rev-vdW-DF2 predicts that the reaction SiCl4* → SiCl3* + Cl* on Si-terminated Mo3Si(110) precovered with 8.9 O per nm² (1.35 nm² cell) (remark: the layer has a lower arrangement that the search missed; the layer rearranges into a higher form than its reference, and a lower one may exist) has a Si-Cl distance in the transition state (breaking bond) of 2.29 Å, a magnitude of the transition state's imaginary frequency (rigid slab) of 93 cm-1, a net Bader charge on the adsorbate in the transition state of -0.24 e and a zero-point correction to the forward barrier of -0.03 eV.